short-circuited RuO2(100)/Pca2_1-Hf0.5Zr0.5O2(001)/RuO2(100) heterostructure with each electrode terminated by its O plane, 8 cation planes thick, ordered alloy, rutile RuO2 strained to fit the film, abrupt single-domain model, polarization counted from cubic fluorite, with 1/2 H added for each outermost cation at its top interface, at the bottom electrode; LDA on r²SCAN+rVV10 geometries (remark: the same calculation in r2SCAN+rVV10 missed its lab check; an electrode reconstructed; sensitive to spin; includes any change in the interface's bonding); change in the electron barrier on polarization switching (pointing away from the electrode minus toward it): 1.46 eV
shorted capacitor of wurtzite Al0.67Sc0.33N (0001) on Pt(111) and under Nb-ended NbN(111), 8 cation planes thick, ordered alloy with zigzag chains of the rarer cation, fcc Pt and rock-salt NbN strained to fit the film, abrupt single-domain model, at the bottom electrode; spin-polarized r²SCAN+rVV10 on geometries relaxed without spin (remark: the same calculation in r2SCAN+rVV10 missed its lab check; the top electrode is strained by up to 5.0%; a band edge is near the Fermi level in r2SCAN+rVV10, so carriers may spill into the film; includes any change in the interface's bonding); change in the electron barrier on polarization switching (pointing away from the electrode minus toward it): -0.64 eV
Pca2_1 Hf0.5Zr0.5O2(111) ferroelectric capacitor with Ir(111) electrodes under short-circuit boundary conditions, 6 cation planes thick, ordered alloy, fcc Ir strained to fit the film, abrupt single-domain model, polarization counted from cubic fluorite, with 1/2 O removed for each outermost cation at its top interface, at the bottom electrode; TASK on r²SCAN+rVV10 geometries (remark: the same calculation in r2SCAN+rVV10 missed its lab check; includes any change in the interface's bonding); change in the electron barrier on polarization switching (pointing away from the electrode minus toward it): -0.21 eV
short-circuited TiN(111)/Pca2_1-ZrO2(001)/TiN(111) heterostructure with each electrode terminated by its Ti plane, 8 cation planes thick, rock-salt TiN strained to fit the film, abrupt single-domain model, polarization counted from cubic fluorite, with 1/2 N added for each outermost cation at its top interface, at the top electrode; TASK on r²SCAN+rVV10 geometries (remark: the same calculation in r2SCAN+rVV10 missed its lab check; a band edge is near the Fermi level in r2SCAN+rVV10, so carriers may spill into the film; electrons in the film probably pin an interface's barrier; includes any change in the interface's bonding); change in the electron barrier on polarization switching (pointing away from the electrode minus toward it): 0.47 eV
MFM capacitor at 0 V (ferroelectric: tetragonal P4mm PbZr0.5Ti0.5O3 (001), both electrodes: Cr (001)), 16 cation planes thick, ending in (Zr,Ti)O2 below and PbO above, ordered alloy, bcc Cr strained to fit the film, abrupt single-domain model, at the bottom electrode; r²SCAN+rVV10 (remark: this method missed its lab check; sensitive to spin; carriers spilled into the film in r2SCAN+rVV10, so barriers and fields reflect a pinned band edge, not the interface; electrons in the film probably pin an interface's barrier; includes any change in the interface's bonding); change in the electron barrier on polarization switching (pointing away from the electrode minus toward it): 0.58 eV
short-circuited TiN(111)/Pca2_1-Hf0.5Zr0.5O2(001)/TiN(111) heterostructure with each electrode terminated by its Ti plane, 8 cation planes thick, ordered alloy, rock-salt TiN strained to fit the film, abrupt single-domain model, polarization counted from cubic fluorite, with 1/6 O removed for each outermost cation at its top interface, at the bottom electrode; RPBE on r²SCAN+rVV10 geometries (remark: the same calculation in r2SCAN+rVV10 missed its lab check; a band edge is near the Fermi level in r2SCAN+rVV10, so carriers may spill into the film; electrons in the film probably pin an interface's barrier; includes any change in the interface's bonding); change in the electron barrier on polarization switching (pointing away from the electrode minus toward it): 0.40 eV
wurtzite Al0.67Sc0.33N(0001) thin-film capacitor with its top and bottom Pt(111) electrodes shorted together, 8 cation planes thick, ordered alloy with zigzag chains of the rarer cation, fcc Pt strained to fit the film, abrupt single-domain model, with W in place of the metal of the electrode's first plane at its top interface, at the top electrode; r²SCAN+rVV10 (remark: this method missed its lab check; an electrode reconstructed; includes any change in the interface's bonding); change in the electron barrier on polarization switching (pointing away from the electrode minus toward it): -0.86 eV; effective screening length: -0.034 Å
a shorted capacitor of polar (Pca21) Hf0.5Zr0.5O2 (111) between Ru(0001) electrodes, 6 cation planes thick, ordered alloy, hcp Ru strained to fit the film, abrupt single-domain model, polarization counted from cubic fluorite, with Mo in place of all the outermost cations and 1 O added for each outermost cation at its top interface, at the bottom electrode; RPBE on r²SCAN+rVV10 geometries (remark: the same calculation in r2SCAN+rVV10 missed its lab check; rough, as the potential in the film isn't linear; includes any change in the interface's bonding); change in the electron barrier on polarization switching (pointing away from the electrode minus toward it): -0.10 eV
orthorhombic (Pca2_1) Hf0.5Zr0.5O2(001) ferroelectric capacitor with Mo(110) electrodes at zero bias, 8 cation planes thick, ordered alloy, bcc Mo strained to fit the film, abrupt single-domain model, polarization counted from cubic fluorite, with Al in place of the metal of the electrode's first plane at its top interface, at the top electrode; PBEsol on r²SCAN+rVV10 geometries (remark: the same calculation in r2SCAN+rVV10 missed its lab check; an electrode reconstructed; includes any change in the interface's bonding); change in the electron barrier on polarization switching (pointing away from the electrode minus toward it): 0.60 eV
shorted capacitor of polar (Pca21) Hf0.5Zr0.5O2 (001) on Ti-ended TiN(111) and under Al(111), 8 cation planes thick, ordered alloy, rock-salt TiN and fcc Al strained to fit the film, abrupt single-domain model, polarization counted from cubic fluorite, at the bottom electrode; RPBE on r²SCAN+rVV10 geometries (remark: the same calculation in r2SCAN+rVV10 missed its lab check; the top electrode is strained by up to 6.9%; an electrode reconstructed; includes any change in the interface's bonding); change in the electron barrier on polarization switching (pointing away from the electrode minus toward it): 0.61 eV
metal–ferroelectric–metal stack (P4mm KNbO3 (001) film, RuAl (001) electrodes with Ru termination, short-circuited), 16 cation planes thick, ending in NbO2 below and KO above, CsCl-type RuAl strained to fit the film, abrupt single-domain model, at the bottom electrode; RPBE on r²SCAN+rVV10 geometries (remark: the same calculation in r2SCAN+rVV10 missed its lab check; the electrode is strained by up to 5.8%; sensitive to the k-mesh; carriers spilled into the film in r2SCAN+rVV10, so barriers and fields reflect a pinned band edge, not the interface; includes any change in the interface's bonding); change in the electron barrier on polarization switching (pointing away from the electrode minus toward it): 0.76 eV
Pca2_1 Hf0.5Zr0.5O2(111) ferroelectric capacitor with Pt(111) electrodes under short-circuit boundary conditions, 6 cation planes thick, ordered alloy, fcc Pt strained to fit the film, abrupt single-domain model, polarization counted from cubic fluorite, with Y in place of all the outermost cations and 1/2 O removed for each outermost cation at its top interface, at the top electrode; PBEsol on r²SCAN+rVV10 geometries (remark: the same calculation in r2SCAN+rVV10 missed its lab check; an electrode reconstructed; includes any change in the interface's bonding); change in the electron barrier on polarization switching (pointing away from the electrode minus toward it): 0.62 eV